{"compound": "Ba12Hf6Zr5TiO36", "space_group": "P-3m1", "method": "HSE", "calculated band gap [eV]": 4.21}
{"compound": "triclinic Te3SeO8", "space_group": "No. 2", "method": "r²SCAN, of the electrons alone, at long wavelengths", "optical birefringence": 0.127, "refractive index n": 2.163}
{"compound": "CuGaWMo2O8", "space_group": "Cmc21", "method": "r²SCAN", "calculated band gap [eV]": 0.57}
{"compound": "monoclinic GeSeS", "space_group": "No. 14", "method": "r²SCAN", "calculated band gap [eV]": 2.12}
{"compound": "orthorhombic CsGa5Sb6", "space_group": "No. 34", "system": "wavelength: 670, thickness: 2000, diameter: 20, bias: 3, gap: HSE06, bands: semilocal", "method": "a photodiode's simulation (drift-diffusion, with HSE06's gap and AMSET on r²SCAN's bands)", "PD bandwidth [GHz]": 4.13, "QE at 670 nm [%]": 100, "η × f_3dB [GHz]": 4.13, "J_sat [A/cm²]": 258.9}
{"compound": "tetragonal Ba6Ru2NH12F", "space_group": "No. 128", "method": "Meep, on r²SCAN with the gap of HSE06", "wire-grid polarizer extinction ratio at 193 nm [dB]": 29.7, "WGP transmittance at 193 nm [%]": 28}
{"compound": "orthorhombic KAuS", "space_group": "No. 63", "method": "GW (G₀W₀@r²SCAN)", "calculated band gap [eV]": 3.71}
{"compound": "cubic MnCoRhGa", "space_group": "No. 216", "method": "r²SCAN", "formation energy per atom [eV per atom]": -0.43}
{"compound": "orthorhombic Lu2PtC", "space_group": "No. 63", "method": "r²SCAN+rVV10", "formation energy per atom [eV per atom]": -0.83}
{"compound": "monoclinic V3B8", "space_group": "No. 12", "system": "(11-2) surface plane", "method": "GGA-PBEsol", "work function Φ [eV]": 4.91}
{"compound": "rhombohedral NaLiYScSeS3", "space_group": "No. 166", "method": "r²SCAN", "formation energy per atom [eV per atom]": -2.02}
{"compound": "rhombohedral CaTi2SnO6", "space_group": "No. 146", "method": "G0W0 with the Bethe-Salpeter equation (from r²SCAN)", "remark": "estimated for the indirect exciton, with the direct one at 2.77 eV", "calculated optical bandgap at the G0W0/BSE level [eV]": 2.65}